Simulation summary

Calculations on AsCl₆CuFr₂ (Fm3̄m, #225) with r2SCAN+rVV10 yield an n-type DOS effective mass of 0.90 m₀, an effective density of states in the conduction band at room temperature of 2.1e+19 cm^-3, a gap to the next-higher conduction band of 2.03 eV, an effective hole mass of 0.49 m₀, a hole DOS mass m_dh of 1.4 m₀ and an effective density of states in the valence band at room temperature of 4e+19 cm^-3.